DFT results

1. a-SiO2 (4.1 OH/nm²), band of the bend of OH bonded to Si (mixed with the antisymmetric Si-O stretch of OH bonded to Si; the 2nd highest in wavenumber of 3 such; one mode per cell) at the reacting site after the step (O)2Hf(NEtMe)2* + H2O → (O)2Hf(NEtMe)(OH)* + HNEtMe (earlier: Hf(NEtMe)4 binds at O-H and loses NEtMe as HNEtMe, then the grafted group loses NEtMe as HNEtMe to another O-H), slab model with a cell area of 1.5 nm²: DFT-PBEsol (remark: such values missed their lab check in r2SCAN+rVV10; one small patch, and a learned potential made the glass; the product may have lower forms) harmonic frequency 923 cm-1